Simulation summary

Ag3PS4 (silver thiophosphate) in P-43m; MACE-MPA-0 (machine-learned potential); enthalpy of formation -0.2 eV/atom
C2Ge3Pb in P3m1; WC; density of states within about 0.2 eV of the Fermi energy 0.152 states/eV per atom
CaCoS6Sr2 in P2_1/c, in the unit cell of Sr2CaIrS6; DFT-HSE06; magnetic moment per atom 0.1 μB per atom
O12Ru7Si2 in C2/c; DFT-PBEsol; enthalpy of formation -0.9 eV/atom